First-principles data

Ti2Rh (space group I4/mmm), -2% uniaxial strain along [001] by PET-MAD-S 1.6 (machine-learned potential) → lowest optical phonon at the zone centre (negative if imaginary) 189.1 cm⁻¹